Formula & Space group & Method & Bulk modulus [GPa] \\
\hline
TiZr$_{2}$Si$_{2}$ & P4/mbm, #127 & PET-MAD-S 1.6 (machine-learned potential) & 121 \\
RbNiSe$_{2}$ & I-4m2, #119 & DFT (PBEsol) & 35 \\
MgZnHgCl$_{6}$ & Cm, #8 & rVV10 & 26 \\
Al$_{3}$P$_{2}$As & Pmn2$_{1}$, #31 & DFT-LDA & 85 \\